Calculated properties

Within HSE06-D3(BJ)//r²SCAN+rVV10, the reaction Al* + 3 F* + C2H6(g) → Al vacancy + AlF2(C2H5)(g) + HF(g) at a top Al atom (originally bonded to 5 F) on glassy AlF3 (cell area 1.39 nm²) (remark: r2SCAN+rVV10 missed its lab check on which materials etch; one site of one small amorphous model) is found to have an overall reaction energy per atom removed of 5.66 eV. peracetic acid-mediated oxidation of the Ge–H bond of GeH(SiH3)F-H (a molecular model of SiGe) in water (3 extra explicit H2O, [etchant] = 1 M, multistep oxidation pathway) was studied in B3LYP-D4/C-PCM (remark: this method missed its lab check; B3LYP-D4 and ωB97M-V disagree, so the saddle may be misplaced; ωB97M-V's barriers for Ge and SiGe are far above those from measured etch rates), where its increase in Gibbs energy at 25 °C across the pair of points setting the barrier in ωB97M-V equals 87.5 kJ mol⁻¹. The reaction AlEt3 → AlEt2* + Et* (AlEt3 = triethylaluminium) at a full inhibitor layer of (dimethylamino)trimethylsilane (bound by SiMe3(NMe2) → SiC5H14N* + ½ H2; 1.9 per nm²), less one molecule per cell, on bare Ru(0001) surface (supercell area of 1.57 nm²) was studied in r²SCAN+rVV10, where its net Bader charge of the reacting Ru atom at the TS equals 0.07 e, its net Bader charge of the reacting Al atom at the TS equals 2.07 e and its net Bader charge of the reacting C atom at the TS equals -0.24 e. A Ga atom (bonded to 4 O; 3.41 Å from the defect) at interstitial H (charge -1; as a hydroxyl; nearest metals Ga at 2.3 Å, Ga at 2.5 Å, In at 2.7 Å, Ga at 2.9 Å and In at 3.1 Å) in amorphous In-Ga oxide (In:Ga = 1:2) was studied in LAK on r²SCAN geometries (remark: such values missed their lab check; a learned potential made the glass; metals trap two of the electrons, and in HSE06 such forms are almost never as stable as charge +1), where its C_Q(⁷¹Ga) equals 13.7 MHz. One H2 molecule in Si3N4 glass (saddle point at a single cell's diffusion bottleneck, in an Si4N4 ring, centered 1.65 Å from the closest atom of the guest-free glass, closest contact d(H–N) = 1.89 Å) was studied in r²SCAN+rVV10 (remark: a learned potential made the glass; for the intact gas, which may also react with the glass), where its maximum guest harmonic frequency in the frozen-host approximation equals 4160 1/cm, its 2nd highest guest harmonic frequency in the frozen-host approximation equals 1470 1/cm, its ω_harm of the guest (3rd highest mode, fixed host) equals 1140 1/cm, its harmonic wavenumber ν̃ of the 4th highest guest mode in a rigid glass matrix equals 1010 1/cm and its harmonic wavenumber ν̃ of the 5th highest guest mode in a rigid glass matrix equals 740 1/cm. HCl/hydroxylated In2O3(111) (bixbyite, 3.4 HCl per nm² adsorbed on a surface with 3.4 bridging OH per nm²) (cell area 1.78 nm²) was studied in r²SCAN+rVV10 (remark: a rebuilt layer, which a real surface needn't reach), where its Q_Bader (mean) of added H bound to 1 O equals 0.61 e and its d_H-O (avg.), added H bound to 1 O equals 0.977 Å. the reaction AlBrI2* → AlBrI* + I* on Al-terminated γ-TiAl(110) was studied in harmonic transition-state theory on RPBE//rev-vdW-DF2 (remark: the saddle is mainly another motion than the bond's breaking), where its log10 kf(200 °C) in s⁻¹ equals 11.9, its log10 kf(300 °C) in s⁻¹ equals 12.0, its log10 kf(400 °C) in s⁻¹ equals 12.0, its log10 of the reverse rate coefficient in s⁻¹ per surface site at 300 °C, for unit coverages of the reacting species equals 10.8 and its log10 of the fraction of gas-phase collisions with the surface that lead to reaction at 300 °C equals 0.0. Within rev-vdW-DF2, the reaction CH2NH* → CH2* + NH* on Mo(110) (remark: not checked against measurements) is found to have a reaction energy for separately adsorbed reactants and products of -0.95 eV. Within rev-vdW-DF2, SiH2(NHtBu)2 adsorbed on bare TiN(100) (intact molecule, surface coverage 0.56 nm^-2) is found to have a d_min(Si_ads-N_surf) of 1.76 Å. Within scalar-relativistic Hartree-Fock, a two-atom system of uncharged As and Br in free space (collision treated classically, repulsive wall only, lowest state found, as a function of relative translational energy) (remark: not checked against measurements) is found to have a momentum-transfer cross section at 100 eV of 4.31 Å², a momentum-transfer cross section at 300 eV of 2.59 Å², a momentum-transfer cross section at 1000 eV of 1.41 Å² and a momentum-transfer cross section at 3000 eV of 0.738 Å². Within detailed balance with unit sticking on rev-vdW-DF2, NH2CH2CH2NH2 adsorbed on NiAl(110) exposing both Al and Ni atoms (remark: this method missed its lab check on binding energies) is found to have a log10(k_des/s⁻¹) at 200 °C of 2.8, a log10(k_des/s⁻¹) at 300 °C of 5.4 and a log10(k_des/s⁻¹) at 400 °C of 7.2. Within r2SCAN meta-GGA, P replacing N next to an interstitial H atom (P_N–H_i) in hexagonal GaN (defect charge of +1) (remark: such values missed their lab check) is found to have an initial-state N 1s core-level binding energy shift relative to the pristine crystal for an atom 2.2 Å from the defect center of 0.90 eV, an initial-state N 1s core-level binding energy shift relative to the pristine crystal, averaged over 2 atoms at 2.9 Å from the defect center (lower value of 2 inequivalent site types at that distance) of 0.36 eV, an initial-state ΔEB(N 1s) w.r.t. perfect crystal (avg. of 2 atoms at r = 2.9 Å from defect center, higher-valued of 2 site types at this r) of 0.65 eV, an initial-state N 1s core-level binding energy shift relative to the pristine crystal for an atom 3.8 Å from the defect center of 0.54 eV and an initial-state N 1s core-level binding-energy shift relative to the perfect crystal, averaged over 2 atoms 4.0 Å from the defect center of 0.33 eV. Within scalar-relativistic ωB97M-V, a two-atom system of uncharged Sc and Y in free space (state: lowest found, energy reference: free atoms) (remark: not checked against measurements) is found to have an interaction potential at an internuclear distance of 0.6 Å of 836.1 eV, an interaction potential at an internuclear distance of 0.7 Å of 512.9 eV, an interaction potential at an internuclear distance of 0.8 Å of 320.9 eV, an interaction potential at an internuclear distance of 0.9 Å of 201.9 eV, an interaction potential at an internuclear distance of 1 Å of 131.0 eV and an interaction potential at an internuclear distance of 1.1 Å of 86.00 eV. Within CCSD(T)//ωB97X-D3(BJ), the gas-phase dissociative electron attachment e⁻ + Si(allyl)Me3 → SiMe3 + allyl⁻ (remark: not checked against measurements) is found to have a thermochemical onset at 0 K of 2.83 eV. tetragonal MoSi2 (I4/mmm, #139) (C11b structure, uniaxial tension along [111], all other stress components relaxed) was studied in r2SCAN meta-GGA, where its transverse strain ε⊥ orthogonal to [1-10] and the load under an applied tensile strain of 1% equals -0.1 %, its transverse strain ε⊥ orthogonal to [1-10] and the load under an applied tensile strain of 2.5% equals -0.3 %, its transverse strain ε⊥ orthogonal to [1-10] and the load under an applied tensile strain of 5% equals -0.5 %, its transverse strain ε⊥ orthogonal to [1-10] and the load under an applied tensile strain of 7.5% equals -0.8 % and its transverse strain ε⊥ orthogonal to [1-10] and the load under an applied tensile strain of 10% equals -1.0 %. the aqueous cleavage of the Si-O bond of Si(OH)2-O in the ring Si(OH)2O(Si(OH)2O) (a cluster model of strained SiO2) by acid hydrolysis with H3O⁺ (3 further explicit waters, etchant at 1 mol/L, associative path) was studied in ωB97M-V/C-PCM//B3LYP-D4 (remark: this method missed its lab check; probably too high, as the hydronium must stay beside the bond), where its relative Gibbs energy of the pre-reactive complex (25 °C, separated reactants as zero) equals 38.3 kJ mol⁻¹, its activation free energy from the separated reactants to the first transition state (Si–O bond formation) at 25 °C equals 40.9 kJ mol⁻¹, its Gibbs free energy of the intermediate (adduct) relative to the separated reactants at 25 °C equals 47.2 kJ mol⁻¹ and its Gibbs free energy of the product complex relative to the separated reactants at 25 °C equals -55.7 kJ mol⁻¹.